First-principles data

[SCAN] Mg2AsCl (11-20) surface (R3m), 6.5 Å slab (remark: doubtful: it includes the strain energy of another functional's geometry): surface energy per unit area = 0.30 J m-2
[rSCAN] KInTe2 (I4/mcm), (101) surface, 8.5 Å film (remark: doubtful: it includes the strain energy of another functional's geometry): surface energy per unit area = 0.34 J m-2
[PBE] Ti4C3N (R-3m), (11-20) surface, 7.6 Å film (remark: doubtful: it includes the strain energy of another functional's geometry): surface energy per unit area = 3.53 J m-2
[BLYP] BaCoFeAs2 (100) surface (I-4m2), 3.9 Å slab (remark: doubtful: it includes the strain energy of another functional's geometry): surface energy per unit area = 0.87 J m-2